Computed values

GaAl2BN4 (space group Pm, no. 6)
functional: PBEsol
static dielectric constant ε0: 12.0

MgGa2HfO6 (space group R3), +2.4% uniaxial strain along [11-20], other dimensions held
functional: PBEsol
static dielectric constant ε0: 17.4

cubic barium zirconate (space group Pm-3m, no. 221), [110]–[001] shear strain: +1.5%
functional: r2SCAN+D3(BJ)-ATM
static dielectric constant ε0: 51.9
experiment: unstrained BaZrO3 (perovskite, Pm-3m): static permittivity 43 (298 K)

RbNa2SbO4 (space group I-42m, no. 121), +2% isotropic strain within the (001) plane
functional: r²SCAN
static dielectric constant ε0: 6.5

In2GaAl3As6 (space group P31m, no. 157)
functional: r²SCAN
remark: doubtful
static dielectric constant ε0: 11.9

CaAl2ZrO6 (space group R3, no. 146)
functional: PBEsol
static dielectric constant ε0: 15.4

MgCd3Te2SSe (space group Pm)
functional: r²SCAN
static dielectric constant ε0: 9.3

Ba3SrAu2O4Br2 (space group Cm, no. 8)
functional: PBEsol
static dielectric constant ε0: 8.9

BaHN (space group Pnma, no. 62)
functional: r²SCAN
static dielectric constant ε0: 19.1

B2AsP (space group P-4m2), 1 + 1 superlattice
functional: PBEsol
remark: doubtful
static dielectric constant ε0: 9.8

InS (space group Pnnm), +1% biaxial strain in the (001) plane
functional: r²SCAN
static dielectric constant ε0: 13.6

lithium niobate-type magnesium titanate, +1% isotropic strain within the (10-10) plane
functional: r²SCAN
static dielectric constant ε0: 21.7
experiment: unstrained MgTiO3 (R-3): static permittivity 16.5 (ceramic, microwave frequency, sintered at 1350 C, slow cooled)